We ran HSE06 on CoAg (P4/nmm, No. 129) and found that its calculated band gap is 0.00 eV.